Calculated properties

We ran PET-OMat-S (machine-learned potential) on monoclinic Co₂Ge₄Ti₃ (C2/m, #12) and found that its formation enthalpy is -0.47 eV/atom.

When a tellurium-on-sulfur substitution in stannite CZSiS (I4̄2m, #121) (1-in-16 replacement) is calculated with hybrid DFT (HSE06), the calculated largest gap near EF is 2.026 eV and the calculated ε(lowest unoccupied) − ε(highest occupied) is 2.026 eV. Experiment gives undoped Cu2ZnSiS4 (phase not stated) an optical gap of 3.25 eV (300 K, unpolarized, absorption).

We ran hybrid DFT (HSE06) on the (001) surface of AgCu3In (P-1) (18.2 Å film) (remark: doubtful: it includes the strain energy of another functional's geometry) and found that its surface energy is 0.97 J m-2.

When a gold-on-magnesium substitution (14-fold site) in tetragonal Al₂BaMg₆ (P4/mmm, #123) (2.08% Au doping) is calculated with hybrid DFT (HSE06), the mean density of states in a window of roughly ±0.4 eV centred on EF is 0.376 states/eV per atom.